Task: estimate the BEEF-vdW result for the tin carbide Sn₁₃C in I4̄m2, no. 119 (remark: doubtful: it includes the strain energy of another functional's geometry).
Answer: enthalpy of formation 0.3 eV/atom

Q: What does HSE06 give for Zn₃Pb₃Se₅Te in P3m1, no. 156 (remark: doubtful: it includes the strain energy of another functional's geometry)?
A: The enthalpy of formation is -0.6 eV/atom.

Task: estimate the PBEsol result for intermetallic Co₁₅AgSn₄ in P4/mmm, no. 123.
Answer: enthalpy of formation 0.2 eV/atom

Task: estimate the PBEsol result for PtPdCu3 in Imm2.
Answer: enthalpy of formation -0.1 eV/atom

Q: What does HSE06 give for SnIn₄C₂Se in P6̄m2, no. 187 (remark: doubtful: it includes the strain energy of another functional's geometry)?
A: The enthalpy of formation is 0.6 eV/atom.

Q: What does MACE-MPA-0 (machine-learned potential) give for the palladium copper boride Pd₆Cu₂B in Fm3̄m, no. 225?
A: The enthalpy of formation is -0.2 eV/atom.

Task: estimate the r2SCAN+D3(BJ)-ATM result for In2Ga2NSb3 in R-3m.
Answer: enthalpy of formation 0.2 eV/atom

Task: estimate the OFR2 result for the strontium tantalum zirconium oxide Sr₂TaZrO₆ in R3̄, no. 148.
Answer: enthalpy of formation -3.2 eV/atom

Q: What does PBEsol give for the bismuth aluminum oxide BiAlO₃ in R3m, no. 160?
A: The enthalpy of formation is -2.2 eV/atom.

Q: What does PBEsol give for the lithium strontium selenide Li₂SrSe₂ in P3̄m1, no. 164?
A: The enthalpy of formation is -1.6 eV/atom.

Q: What does HSE06 give for the calcium copper arsenide CaCuAs in P6₃/mmc, no. 194 (remark: doubtful: it includes the strain energy of another functional's geometry)?
A: The enthalpy of formation is -0.9 eV/atom.

Task: estimate the PBEsol result for the palladium germanide PdGe₂ in C2/m, no. 12.
Answer: enthalpy of formation -0.3 eV/atom